{"formula": "HfSeTe", "case": "two-dimensional (2D) nanosheet", "xc": "DFT (PBEsol)", "mean in-plane Young's modulus of the sheet [N/m]": 48.94}
{"formula": "MoTe2", "case": "two-dimensional (2D) nanosheet", "xc": "WC", "mean in-plane Young's modulus of the sheet [N/m]": 85.96}
{"formula": "VSeTe", "case": "two-dimensional (2D) nanosheet", "xc": "PET-OMat-S (machine-learned potential)", "mean in-plane Young's modulus of the sheet [N/m]": 50.79}
{"formula": "BAs", "case": "two-dimensional (2D) nanosheet", "xc": "MACE-MPA-0+D3(BJ) (machine-learned potential)", "mean in-plane Young's modulus of the sheet [N/m]": 79.15}
{"formula": "MoS2", "case": "two-dimensional (2D) nanosheet", "xc": "SevenNet-0 (machine-learned potential)", "mean in-plane Young's modulus of the sheet [N/m]": 82.98}
{"formula": "ReSSe", "case": "two-dimensional (2D) nanosheet", "xc": "SevenNet-l3i5 (machine-learned potential)", "mean in-plane Young's modulus of the sheet [N/m]": 37.53}
{"formula": "MoSSe", "case": "sheet", "xc": "optB88-vdW", "mean in-plane Young's modulus of the sheet [N/m]": 112.2}
{"formula": "Al2TeSe", "case": "two-dimensional (2D) nanosheet", "xc": "DFT (PBE)", "mean in-plane Young's modulus of the sheet [N/m]": 59.93}
{"formula": "TiSnS4", "case": "sheet", "xc": "DFT (PBEsol)", "mean in-plane Young's modulus of the sheet [N/m]": 63.77}
{"formula": "In2SeS", "case": "sheet", "xc": "DFT (PBEsol)", "mean in-plane Young's modulus of the sheet [N/m]": 53.40}
{"formula": "ZrSSe", "case": "two-dimensional (2D) nanosheet", "xc": "DFT (PBEsol)", "mean in-plane Young's modulus of the sheet [N/m]": 69.42}
{"formula": "CdH2O2", "case": "two-dimensional (2D) nanosheet", "xc": "DFT-LDA", "mean in-plane Young's modulus of the sheet [N/m]": 37.10}
{"formula": "HgZnBr4", "case": "two-dimensional (2D) nanosheet", "xc": "PET-MAD-S 1.6 (machine-learned potential)", "mean in-plane Young's modulus of the sheet [N/m]": 10.97}
{"formula": "Cd2SSe", "case": "two-dimensional (2D) nanosheet", "xc": "DFT (PBEsol)", "mean in-plane Young's modulus of the sheet [N/m]": 63.71}
{"formula": "Ga2TeSe", "case": "two-dimensional (2D) nanosheet", "xc": "DFT (PBE)", "mean in-plane Young's modulus of the sheet [N/m]": 57.92}
{"formula": "Cs2Se", "case": "two-dimensional (2D) nanosheet", "xc": "DFT (PBE)", "mean in-plane Young's modulus of the sheet [N/m]": 8.19}